DFT results

Crystal; System; Functional; Remark; Length of the new F-Si bond in the product [Å]; Length of the new Ti-O bond in the product [Å]
amorphous SiO2 with 1.4 free OH per nm²; ligand transfer O* + TiF4 → O-TiF3* + F*, which hands F to a top Si atom (originally bonded to 4 O), 1.45 nm² cell; r2SCAN+rVV10; "one patch of a glass that a learned potential made; the site is in a strained three-membered ring; the surface is metastable, as it has a lower form"; 1.58; 1.80